Q: What does r2SCAN+rVV10 give for the reaction O-H* + Ru(EtCp)(NC4H4) → O-Ru(EtCp)* + pyrrole (Ru(EtCp)(NC4H4) = (ethylcyclopentadienyl)(pyrrolyl)ruthenium) on amorphous HfO2 with 6.7 OH per nm² (1.19 nm² cell) (remark: one patch of a glass that a learned potential made)?
A: The partial charge of the reacting H atom at the transition state from Bader analysis is 0.57 e, the partial charge of the reacting Ru atom at the transition state from Bader analysis is 0.74 e and the partial charge of the reacting N atom at the transition state from Bader analysis is -1.31 e.

Q: What does r2SCAN+rVV10 give for the reaction O-H* + Si(nPr)(OMe)3 → O-Si(nPr)(OMe)2* + MeOH (first ligand exchange) on amorphous SiO2 surface with an OH density of 4.1 nm⁻² (1.45 nm² cell) (remark: one patch of a glass that a learned potential made)?
A: The QTAIM (Bader) charge of the reacting H atom at the transition state is 0.66 e and the QTAIM (Bader) charge of the reacting Si atom at the transition state is 3.19 e.